Simulation summary

| Compound | Symmetry | System | Method | Relative change in volume ΔV/V_0 [%] |
|---|---|---|---|---|
| HfSn3O6 | P4/mmm | at 4 GPa | GGA-PBEsol | -2.166 |
| TiWCN | R3m | at a pressure of 3 GPa | r²SCAN | -0.928 |
| Zr3Nb2C5 | I4/mmm | at a pressure of 10 GPa | GGA-PBE | -3.636 |
| CuAlTe2 | P3m1 | at a pressure of 2 GPa | GGA-PBEsol | -3.307 |
| Pb5STe4 | I4/mmm | at 4.5 GPa | GGA-PBEsol | -7.792 |
| Ba3Mg2Bi3 | P-4m2 | at a pressure of 1.5 GPa | GGA-PBE | -6.477 |
| Cd3Sn2MgO6 | P4mm | at 3 GPa | rVV10 | -8.454 |
| MoN | P6_3/mmc | at a pressure of 4 GPa | GGA-PBE | -1.113 |
| Pt2Au2CdGe | P-6m2 | at a pressure of 1.5 GPa | GGA-PBE | -1.048 |
| Pb2SSe | R-3m | at a pressure of 1 GPa | GGA-PBEsol | -1.685 |
| Co5Ni3SiGe3 | P3m1 | at 8 GPa | GGA-PBEsol | -3.348 |
| BaSrZr2O6 | P4/mmm | at 6 GPa | GGA-PBE | -3.603 |